First-principles data

rev-vdW-DF2 run on Pt4 S1 Se4 Te3 in P1 finished: density of states within about 0.4 eV of the Fermi level = 0.336 states/eV per atom